Calculated properties

Compound; Theory; Ir-I distance in the transition state (breaking bond) [Å]; Magnitude of the transition state's imaginary frequency (rigid slab) [cm-1]; Net Bader charge on the adsorbate in the transition state [e]; Zero-point correction to the forward barrier [eV]
the reaction IrI3* → IrI2* + I* on Ir(111); rev-vdW-DF2; 3.22; 20; 0.02; -0.01